DFT results

Calculations on As(N) in aluminum nitride (total spin moment of 1 μB in the +1 charge state and 0 μB in the 0 charge state) with hybrid DFT (HSE06) (remark: such barriers missed their lab check, and real ones can be far lower) yield a nonradiative hole capture barrier in the Marcus approximation, charge state 0 before capture of 0.07 eV.
With DFT (r2SCAN), we obtain for Zn(Ti) in anatase (titanium dioxide) (total spin moment of 1 μB in the +1 charge state and 0 μB in the 0 charge state) (remark: the same atoms are lower as another defect; from an extrapolated curve; such barriers missed their lab check, and real ones can be far lower) an E_b (Marcus), electron capture, q = +1 of 0.41 eV.
Calculations on the Vac(O)–Vac(In) complex in bixbyite indium oxide (Ia-3) (In site surrounded by 6 O atoms averaging 2.19 Å away, m_tot(q = 0) = 1 μB, m_tot(q = -1) = 0 μB) with DFT (r2SCAN) (remark: one charge is never the lowest (negative U); the host also self-traps holes; such barriers missed their lab check, and real ones can be far lower) yield a nonradiative hole capture barrier in the Marcus approximation, charge state -1 before capture of 0.00 eV.
With DFT (r2SCAN), we obtain for the H(i)–Sn(Hf) complex in m-hafnium oxide (total spin moment of 0 μB in the +1 charge state and 1 μB in the 0 charge state) (remark: one charge is never the lowest (negative U); the host also self-traps holes; from an extrapolated curve; such barriers missed their lab check, and real ones can be far lower) a nonradiative hole capture barrier in the Marcus approximation, charge state 0 before capture of 1.50 eV.
Calculations on the Ge(Ga)–F(N) complex in gallium nitride (total spin moment of 1 μB in the +2 charge state and 0 μB in the +1 charge state) with DD-r2SCAN (remark: one charge is never the lowest (negative U); the pair isn't bound at some charges; such barriers missed their lab check, and real ones can be far lower) yield an E_b (Marcus), electron capture, q = +2 of 0.23 eV, a classical thermal barrier for hole capture from the 1D configuration-coordinate model, starting charge state +1 of 0.14 eV and a nonradiative hole capture barrier in the Marcus approximation, charge state +1 before capture of 0.11 eV.
Calculations on Vac(Hf) in ordered Hf0.5Zr0.5O2 (Pc) (total spin moment of 1 μB in the -3 charge state and 0 μB in the -4 charge state) with DD-r2SCAN (remark: one charge is never the lowest (negative U); the carrier changes its orbital on the way; the host also self-traps holes; such barriers missed their lab check, and real ones can be far lower) yield a nonradiative hole capture barrier in the Marcus approximation, charge state -4 before capture of 0.04 eV.
With DFT (r2SCAN), we obtain for B(N) in boron nitride (F-43m) (total spin moment of 1 μB in the +1 charge state and 2 μB in the 0 charge state) (remark: the spin is unsure; such barriers missed their lab check, and real ones can be far lower) a nonradiative hole capture barrier in the Marcus approximation, charge state 0 before capture of 0.00 eV.
With HISS, we obtain for the O(i)–Zn(Si) complex in silicon (total spin moment of 0 μB in the 0 charge state and 1 μB in the -1 charge state, with a metastable structure in the 0 charge state) (remark: such barriers missed their lab check, and real ones can be far lower) an E_b (Marcus), electron capture, q = 0 of 0.02 eV and a nonradiative hole capture barrier in the Marcus approximation, charge state -1 before capture of 0.13 eV.
With DFT (r2SCAN), we obtain for Ag(Cd) in cadmium telluride (total spin moment of 1 μB in the 0 charge state and 0 μB in the -1 charge state) (remark: depends on the cell's size; such barriers missed their lab check, and real ones can be far lower) a nonradiative hole capture barrier in the Marcus approximation, charge state -1 before capture of 0.03 eV.
Calculations on interstitial Fe in zinc-blende GaAs (F-43m) (net spin 4 μB at charge +2 and 3 μB at charge +1, in a metastable form at charge +1) with hybrid DFT (HSE06) (remark: such barriers missed their lab check, and real ones can be far lower) yield an E_b (Marcus), electron capture, q = +2 of 1.22 eV and a nonradiative hole capture barrier in the Marcus approximation, charge state +1 before capture of 0.06 eV.
Calculations on the Vac(O)–Be(Ga) complex in monoclinic gallium oxide (Ga site: 4-fold O coordination, mean distance 1.84 Å, O site: 3-fold Ga coordination, mean distance 1.91 Å, net moment 1 μB (q = 0) and 0 μB (q = -1), metastable geometry for q = -1) with HISS (remark: one charge is never the lowest (negative U); from an extrapolated curve; such barriers missed their lab check, and real ones can be far lower) yield an E_b (Marcus), electron capture, q = 0 of 0.12 eV.
With DD-r2SCAN, we obtain for H(i) in zirconium silicate (I41/amd) (total spin moment of 0 μB in the +1 charge state and 1 μB in the 0 charge state) (remark: one charge is never the lowest (negative U); such barriers missed their lab check, and real ones can be far lower) an E_b (Marcus), electron capture, q = +1 of 0.03 eV.
Calculations on the C(i)–P(C) complex in 4H-silicon carbide (P63mc) (h configuration on the C sublattice, M(q = +3) = 0 μ_B, M(q = +2) = 1 μ_B, with the q = +2 state metastable) with HISS (remark: it has rearranged away from the named sites; the pair isn't bound at some charges; such barriers missed their lab check, and real ones can be far lower) yield an E_b (Marcus), electron capture, q = +3 of 0.23 eV, a classical thermal barrier for hole capture from the 1D configuration-coordinate model, starting charge state +2 of 0.45 eV and a nonradiative hole capture barrier in the Marcus approximation, charge state +2 before capture of 0.50 eV.
Calculations on a vacancy of Mg in MgO (Fm-3m) (net spin 1 μB at charge -1 and 0 μB at charge -2) with DD-r2SCAN (remark: such barriers missed their lab check, and real ones can be far lower) yield a nonradiative hole capture barrier in the Marcus approximation, charge state -2 before capture of 0.07 eV.
Calculations on As(Al) in alpha-alumina (R-3c) (total spin moment of 0 μB in the 0 charge state and 1 μB in the -1 charge state) with DD-r2SCAN (remark: such barriers missed their lab check, and real ones can be far lower) yield an E_b (Marcus), electron capture, q = 0 of 0.05 eV.
Calculations on the Vac(Zn)–W(In) complex in IGZO (P2/m) (cation-ordered model, 6-fold O-coordinated In site, mean neighbour distance 2.19 Å, spin moment 1 μB at charge +2 and 0 μB at charge +1) with DFT (r2SCAN) (remark: one charge would lose its carrier to a band; from an extrapolated curve; such barriers missed their lab check, and real ones can be far lower) yield an E_b (Marcus), electron capture, q = +2 of 1.67 eV and a nonradiative hole capture barrier in the Marcus approximation, charge state +1 before capture of 0.27 eV.
Calculations on Vac(Al) in aluminum arsenide (total spin moment of 2 μB in the -1 charge state and 1 μB in the -2 charge state) with hybrid DFT (HSE06) (remark: the spin is unsure; the carrier changes its orbital on the way; such barriers missed their lab check, and real ones can be far lower) yield an E_b (Marcus), electron capture, q = -1 of 0.52 eV and a nonradiative hole capture barrier in the Marcus approximation, charge state -2 before capture of 0.51 eV.